Q: What does B3LYP-D4/C-PCM with 12 explicit outer waters give for aqueous-phase [Cd(C₅H₇O₂)(H₂O)₄]+ (octahedral, singlet, ligand bound by 2 carbonyl O; ligand, in any protonation state: acetylacetonate)?
A: The mean bond length from Cd to the ligand's carbonyl O is 2.284 Å, the average cadmium–water bond length is 2.351 angstrom, the number of H-bonds donated to outer-shell waters is 7 and the total number of HBs accepted from the outer solvating waters is 4.